A substitutional Pt impurity at the Au site (Pt<sub>Au</sub>) (site 1 of 3) in SnAuSb [R3] (1-in-12 replacement) was studied in HISS, where its N(E) within ~0.4 eV of E<sub>F</sub> equals 0.376 states/eV per atom.

Within HSE06 hybrid DFT, a slab model of the (110) surface of CoCaLiH<sub>6</sub> (~9 Å thick, outermost H replaced by Cl) (remark: doubtful: this k-mesh is coarse for a metal) is found to have a work function Φ of 4.30 eV.